Computed values

Compound; Space group; System; Method; Result
CaAlF6; Fm-3m; +1.5% uniaxial strain along [111]; vdW-DF3-opt1; "average DOS within approximately ±0.2 eV of the Fermi level 1.356 states/eV per atom; strain energy per atom 0.214 meV/atom; longitudinal stress in uniaxial tension (+) or compression (−) 0.281 GPa"
Mg2CoZn2Cu; C2/m; -; PET-OMat-S (machine-learned potential); cell volume per atom 14.9 Å³/atom
Ta₂Ge₃; I4/mmm; -; DFT-PBEsol; ρ_0 × λ (∥ c) 9.798 10⁻¹⁶ Ω m²
Zr₄C₂AsSe; P-6m2; -; DFT-HSE06; theoretical band gap E_g 0.00 eV
magnesium hafnate; C2/m; -; DFT-PBEsol; "minimum optical phonon frequency ω_min at the Γ point (imaginary modes negative) 64.83 1/cm; orientationally averaged electronic relative permittivity ε_r,∞ 3.921; n_∞ (orientational average) 1.980"
AlNbO4; Cmmm; +3% uniaxial strain along [100], other dimensions held; SCAN; theoretical band gap E_g 1.75 eV
AgGaTe₂O₈; C2/m; lattice parameters set to AgInTe₂O₈ values; DFT-r2SCAN; "average nearest-neighbor distance 1.875 angstrom; average of the 6 shortest interatomic distances from the Ga site 2.007 angstrom"
Ti₂Se₃; R-3c; +1% equibiaxial strain in (0001); DFT-HSE06; cell volume per atom 21.1 Å³/atom